Simulation summary

compound & symmetry & theory & volume [Å³/atom] \\
\hline
AlFe$_{4}$GeO$_{8}$ & P2$_{1}$ & DFT (r2SCAN) & 10.3 \\
BeNiB & Pnma & DFT (r2SCAN) & 7.7 \\